When a tetragonal Ti8GaN4(001) slab [I4/m] (top layer Ti8GaN4, then Ti8GaN4) is calculated with r2SCAN, the out-of-plane displacement of outer gallium atoms (positive away from the slab centre) is -0.28 Å, the out-of-plane displacement of outer titanium atoms (positive away from the slab centre) is -0.09 Å and the out-of-plane displacement of outer nitrogen atoms (positive away from the slab centre) is -0.04 Å.

We ran r2SCAN on a Zn2SiO4-II(110) slab (top layer O, then O and Zn) and found that its out-of-plane displacement of outer oxygen atoms (positive away from the slab centre) is -0.12 Å.

When a tetragonal PdCs2I2Br4(100) slab [I4/mmm] (top layer 2 Br, then Cs2PdI2) is calculated with r²SCAN+rVV10, the out-of-plane displacement of outer bromine atoms (positive away from the slab centre) is -0.07 Å.

We ran r2SCAN on a tetragonal Al3Ga4InBa2(112) slab [P-4m2] (top layer Al, then Ga) and found that its out-of-plane displacement of outer aluminum atoms (positive away from the slab centre) is -0.21 Å.

When a D022 Ni3V(101) slab (top layer half a layer of Ni, then Ni and V) is calculated with r2SCAN, the out-of-plane displacement of outer nickel atoms (positive away from the slab centre) is -0.12 Å.

We ran r2SCAN on an orthorhombic Al2InPd3Y3(010) slab [Amm2] (top layer half a layer of YPdIn, then Al) and found that its out-of-plane displacement of outer yttrium atoms (positive away from the slab centre) is -0.18 Å, its out-of-plane displacement of outer palladium atoms (positive away from the slab centre) is -0.41 Å and its out-of-plane displacement of outer indium atoms (positive away from the slab centre) is 0.11 Å.

We ran r2SCAN on an orthorhombic TaCsB2O6(010) slab [Pmn2_1] (top layer O, then Cs and Ta) and found that its out-of-plane displacement of outer oxygen atoms (positive away from the slab centre) is -0.04 Å.

When the (210) surface of NbRuP [Pnma] (ending in P over Nb) is calculated with r2SCAN, the out-of-plane displacement of outer phosphorus atoms (positive away from the slab centre) is -0.03 Å.

When the (110) surface of BaSr2Ca [Fm-3m] (ending in BaSr2Ca over BaSr2Ca) is calculated with r2SCAN, the out-of-plane displacement of outer barium atoms (positive away from the slab centre) is 0.03 Å, the out-of-plane displacement of outer strontium atoms (positive away from the slab centre) is -0.11 Å and the out-of-plane displacement of outer calcium atoms (positive away from the slab centre) is -0.28 Å.

We ran r2SCAN on the (010) surface of Eu3NbO6 [P21/c] (ending in O over O and EuO) and found that its out-of-plane displacement of outer oxygen atoms (positive away from the slab centre) is -0.45 Å.

We ran r2SCAN on a monoclinic MgTi2O10P2(100) slab [P2_1/c] (top layer half a layer of Mg, then O) and found that its out-of-plane displacement of outer magnesium atoms (positive away from the slab centre) is -1.11 Å.

We ran r2SCAN on a rhombohedral NbLiF6(2-1-16) slab [R-3] (top layer half a layer of F, then F, 2 F, LiNb, half a layer of F and F) and found that its out-of-plane displacement of outer fluorine atoms (positive away from the slab centre) is 0.09 Å.

When a PbFCl-type NdSF(001) slab (top layer S, then Nd) is calculated with r2SCAN, the out-of-plane displacement of outer sulfur atoms (positive away from the slab centre) is 0.08 Å.

We ran r2SCAN on the (10-14) surface of BeB12C2 [R-3m] (ending in half a plane of Be over 3 B) and found that its out-of-plane displacement of outer beryllium atoms (positive away from the slab centre) is -0.89 Å.

When a tetragonal TaMnBa2O6(001) slab [I4/mmm] (top layer half a layer of Ba, then O) is calculated with r²SCAN+U, the out-of-plane displacement of outer barium atoms (positive away from the slab centre) is -0.35 Å.

We ran r²SCAN+rVV10 on an orthorhombic Y2Se2S(101) slab [Immm] (top layer YSe, then S) and found that its out-of-plane displacement of outer selenium atoms (positive away from the slab centre) is 0.21 Å and its out-of-plane displacement of outer yttrium atoms (positive away from the slab centre) is -0.21 Å.